Computed values

[HSE] rhombohedral AlB3As4 (R3m, rhombohedral): calculated largest energy gap near the Fermi level = 0.767 eV, calculated electronic gap between occupied and empty levels = 0.767 eV
[r²SCAN] monoclinic tungsten diarsenide (C2/m, monoclinic), Ta_W, 8.33% Ta-doped: lattice parameter a = 9.100 Å, lattice parameter b = 3.360 Å, unit cell dimension c = 7.705 Å, average distance from the dopant site to its 11 nearest neighbors = 2.826 Å, relative change in mean atomic volume = 0.543 %
[PET-OMAD-S (machine-learned potential)] tetragonal sodium cadmium indium sulfide (NaCd2InS4) (I-42m, tetragonal), (100) surface plane, 15.1 Å slab: γ_surf = 0.56 J/m^2
[HSE] rhombohedral ordered Mg0.4Zn0.6S0.6Te0.4 (R3m, rhombohedral): mean atomic volume = 24.6 Å³/atom
[HISS] cubic thallium rhenium chloride (Tl2ReCl6) (Fm-3m, cubic), (111) surface plane, 22.5 Å slab (remark: not the ground state): electron affinity (EA) = 3.96 eV
[HISS] Ge6SiC (Cm), (010) surface, 7.5 Å film: calculated direct gap E_g,dir = 0.786 eV
[DFT-LDA] tetragonal silicon diselenide (P-4m2, tetragonal), 2D slab, 1-layer-thick film: hole conductivity effective mass (directional harmonic mean) = 0.530 m_e
[HSE] monoclinic V2GeO6 (C2/m, monoclinic), (100) surface plane, 6.9 Å slab (remark: doubtful): electron affinity (EA) = 5.55 eV
[r²SCAN] tetragonal intermetallic MgAg2Cu (I-4m2, tetragonal): near-Fermi-level density of states (DOS, window half-width ≈ 0.4 eV) = 0.277 states/eV per atom
[r²SCAN] Ba3ScRu2O9 (P-3m1), K substituting for Ba (site 1 of 2), 1 in 6 (remark: doubtful: it includes the strain energy of another functional's geometry): ΔE_sub = 2.91 eV
[GGA-PBEsol] rhombohedral ordered Ga0.4Al0.6As0.4Sb0.6 (R3m, rhombohedral), In_Al (next to 3 As and 1 Sb), on 1 of 12 sublattice sites: ΔE_sub = 0.19 eV
[GGA-PBEsol] Mg2Hf2CuAgZn2 (P-4m2): E_mix (ref. MgHfCuZn and MgHfAgZn, both F-43m) = 0.285 meV atom⁻¹
[HSE06+D3] trigonal zirconium titanium selenide (Zr2TiSe6) (P-31m, trigonal), 2D slab, 1-layer-thick film: calculated direct gap E_g,dir = 1.381 eV
[r2SCAN+rVV10] monoclinic TiPtS2Se2 (Pm, monoclinic), V_S^{×} (next to 1 Pt and 2 Ti), 24-atom cell, chemical potentials of the pure elements (remark: doubtful: the cells may differ in a second way, such as a distortion that only some of them made, so their differences needn't come from the stated change): formation enthalpy = 1.66 eV
[vdW-DF3-opt1] rock-salt gallium(III) nitride (Fm-3m, cubic): calculated largest energy gap near the Fermi level = 0.276 eV, calculated electronic gap between occupied and empty levels = 0.276 eV; vs measured: GaN (hexagonal): band gap 3.4 eV (298 K, direct, approximate)
[HSE03] ScNiF5 (C2/c) (remark: not the ground state): calculated largest energy gap near the Fermi level = 5.717 eV, calculated electronic gap between occupied and empty levels = 5.717 eV, largest atomic spin magnetic moment = 1.800 μB